DFT results

## gas-phase reaction P(OH)2 → P(OH) + OH
r2SCAN-D4//PBE0-D3(BJ) results
remark: not checked against measurements
bond dissociation enthalpy at 298 K: 388.9 kJ/mol

## gas-phase reaction Zr(NHtBu)(OMe)3 → Zr(OMe)3 + NHtBu
PBE0-D3(BJ) results
remark: not checked against measurements
bond dissociation enthalpy at 298 K: 373.4 kJ/mol
entropy of reaction, ΔS_rxn (T = 298 K, P = 1 bar): 198 J/(mol K)

## gas-phase reaction MoCl(NMe2)4 → MoCl(NMe2)3 + NMe2
ωB97M-V//PBE0-D3(BJ) results
remark: not checked against measurements
bond dissociation enthalpy at 298 K: 168.7 kJ/mol
Gibbs free energy of reaction at 298 K and 1 bar: 113 kJ/mol
Gibbs free energy of reaction at 500 K and 1 bar: 75 kJ/mol
Gibbs free energy of reaction at 700 K and 1 bar: 39 kJ/mol

## gas-phase reaction Al(OH)3 → Al(OH)2 + OH
ωB97M-V//PBE0-D3(BJ) results
remark: not checked against measurements
bond dissociation enthalpy at 298 K: 542.5 kJ/mol
Gibbs free energy of reaction at 298 K and 1 bar: 495 kJ/mol
Gibbs free energy of reaction at 500 K and 1 bar: 463 kJ/mol
Gibbs free energy of reaction at 700 K and 1 bar: 431 kJ/mol